Task: estimate the HSE06 result for tetragonal MoCu2Se4 [I-42m].
Answer: calculated band gap 1.53 eV

Task: estimate the HSE06 result for orthorhombic Na2NO3Cl [Pnma].
Answer: calculated band gap 5.32 eV